First-principles data

Calculations on the reaction [C6H4S]H* + RuO4 → [C6H4S]ORuO2(OH)* at a full inhibitor layer of benzenethiol (bound by PhSH → C6H5S* + ½ H2; 5.4 per nm²) on clean Cu(111) (1.48 nm² periodic slab model) with rev-vdW-DF2//r²SCAN+rVV10 (remark: not checked against measurements; the adsorbed precursor is ionized, so this holds only at about one per cell) yield an activation energy E_a referenced to the adsorbed state of 0.91 eV.
With HSE06 on r²SCAN geometries, we obtain for a Ga atom (with a share of the trapped electrons; neighbours O at 1.81, 1.83 and 1.97 Å; nearest metal Ga at 2.46 Å; 2.46 Å from the defect) at interstitial H (charge -1; as a hydroxyl; nearest metals Zn at 2.4 Å, Ga at 2.5 Å, In at 2.5 Å, In at 2.8 Å and Ga at 3.2 Å) in amorphous InGaZnO4 of low density (5.53 g/cm³) (remark: such values missed their lab check; a learned potential made the glass; metals trap two of the electrons, and in HSE06 such forms are almost never as stable as charge +1; includes a lasting rearrangement of the glass) a ⁷¹Ga NMR quadrupolar coupling parameter C_Q of 18.6 MHz and a quadrupolar asymmetry of 0.37.
Calculations on an unsupported 8-cation-layer slab model of the (01-12) surface of α-Al2O3 (corundum, R-3c) (indexed on a 4.8 × 4.8 × 13.0 Å cell, 2×2 cell, bare, doped with 1 Y for Al per 97 Å² cell, dopants in the second cation layer) with LDA on r²SCAN+rVV10 geometries (remark: not checked against measurements) yield a solution energy (taking up bixbyite Y2O3 and giving off corundum) of 1.503 eV per Y and a vacuum-level offset of the doped film minus that of the undoped film (dopant-side face relative to the opposite face) of 0.07 eV.
Calculations on layered hexagonal AlN alloyed with Sc (41.7% of the cation sublattice), flat layers imposed (epitaxial constraint: wurtzite-phase (0001), biaxial strain +2%, single quasirandom configuration, Al28Sc20N48) with r²SCAN+rVV10 (remark: the same calculation in HSE06 missed its lab check) yield a calculated band gap E_g (counting any defect levels) of 1.6 eV.
Calculations on O-vacancy defect in a-In-Ga-Zn-O of metal composition In:Ga:Zn = 1:3:6 (atomic) (E_F − E_CBM = 0, Δμ = 0 with respect to ½O2) with HISS (remark: a learned potential made the glass; not checked against measurements) yield a formation energy spread (1σ) over sites at charge +2 of 0.78 eV.
Calculations on a Ga vacancy (V(Ga)) in gallium(III) nitride (charge -1, spin 1, about Cs symmetry, nucleus: Ga with 4 N at 1.87 to 2.01 Å, 4.68 Å from the atom with the most spin) with r²SCAN on HSE06 geometries yield a ⁶⁹Ga quadrupole coupling constant of -26.1 MHz and an atomic spin population (Voronoi partitioning) of 0.001 electrons.
Calculations on an N atom (in C7H12HfN; bonded to 2 C and Hf; accepting an H bond from O) of the adsorbed product of the step O-Hf(C5H5)(NMe2)2* + H2 → O-HfH(C5H5)(NMe2)* + HNMe2 (earlier: HfCp(NMe2)3 binds at O-H and loses NMe2 as HNMe2) on low-cristobalite SiO2 (101) facet terminated by single silanols at 4.9/nm² (adsorbed at a surface density of 0.61 × 10¹⁴ per cm²) with r²SCAN on r²SCAN+rVV10 geometries (remark: the product may have lower forms) yield a ground-state QTAIM charge of N of -1.29 e, a N Bader charge (core-hole state, incl. hole charge) of -1.20 e and a ΔN_Bader of the adsorbate (core-hole state minus ground state, overestimates charge transfer) of 0.15.
With optB86b-vdW on r²SCAN geometries, we obtain for interstitial Co diffusion in tantalum metal (space group #229) (remark: not checked against measurements) a solution energy at the highest saddle point, relative to bulk Co of 2.57 eV.
Calculations on gaseous CF3COOH (name: trifluoroacetic acid) with r²SCAN-D4//ωB97X-D3(BJ) yield an IP_ad of 11.03 eV.
With LAK + Landauer transport, we obtain for the C54 TiSi2(001) / CsCl-type RhAl(110) junction (bottom-to-top sequence, commensurate at 5:8 surface unit cells, largest strain 1%, close-packed rows of consecutive crystals misoriented by 23°, indexed with a < b < c) (remark: the same calculation in r2SCAN missed its lab check on sharp joins of pure metals; an idealized interface) a RA of 4.87 fΩ m², an average electron reflection probability R from the lower TiSi2 side of 73.3 %, a R̄ (incident from the upper RhAl) of 64.7 % and a conductance per area from the Landauer formula of 0.1417 ×10¹⁵ S/m².
Calculations on an O vacancy in amorphous In-Ga-Zn oxide (In:Ga:Zn = 3:1:2) (168-atom sample no. 1, Fermi level at the conduction band minimum, against ½O2) with HSE06 (relaxed in HSE06) (remark: a learned potential made the glass; not checked against measurements; corrected for the glass's own relaxation) yield a lowest defect formation energy over all sites, charge state +2 of 1.17 eV.
With B2GP-PLYP-D3(BJ)//ωB97X-D3(BJ), we obtain for SbClBr2 → SbBr2 + Cl (gas phase) (remark: not checked against measurements) a bond dissociation energy D_0 of 3.25 eV.